Calculated properties

Within DFT (LDA), trigonal VSiGe (space group P3212) is found to have a N(E) within ~0.4 eV of EF of 0.494 states/eV per atom. Within hybrid DFT (HSE06), orthorhombic CaZr2TeO8 (space group Cmmm) is found to have a calculated largest spacing between adjacent energy levels near the Fermi level of 4.039 eV and a calculated electronic gap between occupied and empty levels of 4.039 eV. Within hybrid DFT (HSE06), W substituting for In in delafossite CuInO2 (space group R-3m) (1 in every 7 substituted) is found to have a calculated largest spacing between adjacent energy levels near the Fermi level of 1.218 eV, a calculated electronic gap between occupied and empty levels of 0.420 eV, a total magnetic moment per cell of 3 Bohr magnetons and a maximum site-projected spin moment of 2.250 Bohr magnetons. Within DFT-PBEsol, Ti substituting for Hf in HfZrAsP (space group P-3m1) (1 in 8) is found to have a substitution energy E_sub of 0.31 eV. Within DFT-PBEsol, monoclinic HfTiN (space group C2/m) is found to have a bulk modulus B0 of 184 GPa. Within DFT (r2SCAN), the (311) surface of L12 Pt3In (space group Pm-3m) (3.6 Å film) is found to have a N(E) within ~0.2 eV of EF of 0.663 states/eV per atom. Neutral antisite Sc on the vanadium sublattice in tetragonal ordered ScVGe0.5Si0.5 (space group P4mm) (cell size N_atoms = 24) was studied in DFT-PBEsol, where its N(E) within ~0.4 eV of EF equals 0.839 states/eV per atom, its total magnetic moment per cell equals 0.003 Bohr magnetons and its maximum site-projected spin moment equals 0.000 Bohr magnetons. Within DFT-PBEsol, Ba2Ti3Se8 (space group C2/m) is found to have a bulk modulus B0 of 44 GPa. In the lab, Cs2HfBr6 (Fm-3m) shows a formation enthalpy of -1793 kJ/mol (298 K). Within hybrid DFT (HSE06), cubic Cs2HfBr6 is found to have a heat of formation of -1.90 eV/atom. Br substituting for Cl in a sheet of LiO2Cl (1 in 8) was studied in hybrid DFT (HSE06) (remark: doubtful), where its EA equals 1.34 eV. Within hybrid DFT (HSE06), Ti substituting for Sn in orthorhombic Sr2SnO4 (space group Cmce) (1 in every 4 substituted) is found to have a substitution energy E_sub of -4.97 eV. trigonal HfZrN (space group P3m1) was studied in BLYP, where its N(E) within ~0.2 eV of EF equals 0.941 states/eV per atom and its average vF equals 2.660 10⁵ m/s. Within BEEF-vdW, tetragonal Mn3SiC (space group I4/mcm) (remark: doubtful) is found to have a N(E) within ~0.4 eV of EF of 0.630 states/eV per atom, a spin polarization near EF of 3.26 % and a maximum site-projected spin moment of 1.629 Bohr magnetons. Within GAM, rhombohedral La8P3NS3 (space group R-3m) is found to have a V/N of 28.1 Å3/atom. Within optPBE-vdW, cubic Nb2MoCo(110) surface (space group Fm-3m) (4.4 Å slab) (remark: doubtful: it includes the strain energy of another functional's geometry) is found to have a surface energy of 2.36 J/m2. tetragonal CaPt2GeSi(100) surface (space group P4/nmm) (12.7 Å slab) was studied in DFT (r2SCAN), where its N(E) within ~0.2 eV of EF equals 0.337 states/eV per atom. tetragonal Mg5HfAg4(110) surface (space group P4/mmm) (8.9 Å slab) was studied in MS-PBEl, where its N(E) within ~0.2 eV of EF equals 0.541 states/eV per atom. Within HISS, orthorhombic GaTaO4(010) surface (space group Pbcn) (11.6 Å slab) is found to have an EA of 3.17 eV. Within DFT (r2SCAN), LaScO3 (space group P-6m2) is found to have a lattice parameter along the a axis of 5.979 angstrom and a lattice parameter c of 3.011 angstrom. Measurements on undoped KTa0.5Nb0.5O3 (alloy) find a band gap of 3.6 eV. Within r2SCAN+SOC, Na substituting for K in orthorhombic ordered KTa0.5Nb0.5O3 (space group Imm2) (1 in every 8 substituted) (remark: doubtful: the cells may differ in a second way, such as a distortion that only some of them made, so their differences needn't come from the stated change) is found to have a calculated largest spacing between adjacent energy levels near the Fermi level of 2.536 eV and a calculated electronic gap between occupied and empty levels of 2.536 eV. A neutral vacancy on the Ba sublattice (9-fold site) in tetragonal Ba3Ti2S7 (space group I4/mmm) (supercell size: 24 atoms, reference: pure elements) was studied in PET-MAD-S 1.6 (machine-learned potential) (remark: doubtful: the cell's symmetry or starting geometry may have kept it from a lower structure), where its energy of formation equals 7.21 eV. cubic MgZrPdAg(110) surface (space group F-43m) (13.9 Å slab) was studied in DFT (LDA), where its vacuum work function equals 4.10 eV. orthorhombic CoPt3Cu2(110) surface (space group Pmm2) (4.3 Å slab) was studied in DFT-PBEsol, where its average nearest-neighbor distance equals 2.528 angstrom, its film thickness t from the outermost nuclear positions equals 2.307 angstrom and its closest atom–atom distance equals 2.356 angstrom. Within HISS, tetragonal Sr8Ag(001) surface (space group I4/mmm) (6.6 Å slab) is found to have a N(E) within ~0.2 eV of EF of 0.946 states/eV per atom. Within DFT (r2SCAN), neutral antisite Pt on the Al sublattice in orthorhombic PtPd2Al (space group Fmmm) (supercell size: 32 atoms, reference: pure elements) is found to have an energy of formation of 3.26 eV. Lu substituting for La in delafossite LaCuO2 (1 in every 8 substituted) was studied in SCAN+rVV10 (remark: doubtful: it includes the strain energy of another functional's geometry), where its substitution energy E_sub equals 0.24 eV. Neutral antisite Rh on the Ta sublattice (next to 2 Rh and 12 Ta) in orthorhombic Ta5Rh (space group Cmmm) (cell size N_atoms = 36) was studied in hybrid DFT (HSE06), where its N(E) within ~0.4 eV of EF equals 0.596 states/eV per atom. Within hybrid DFT (HSE06), monoclinic Ga2S2Te (space group Cc) is found to have a V/N of 26.4 Å3/atom. The neutral Si self-interstitial in trigonal ordered Sn0.25Si0.75 (space group P3m1) (cell size N_atoms = 48) was studied in DFT (r2SCAN), where its largest host-atom relaxation distance equals 2.034 angstrom. Within SevenNet-0+D3(BJ) (machine-learned potential), rhombohedral Sr2CaIn4O9 (space group R32) is found to have a heat of formation of -2.13 eV/atom. tetragonal CaZrNbVO8 (space group I-4m2) was studied in DFT (r2SCAN), where its bulk modulus B0 equals 148 GPa. hexagonal Hf4GaSnN2 (space group P-6m2) was studied in optPBE-vdW, where its N(E) within ~0.4 eV of EF equals 0.371 states/eV per atom.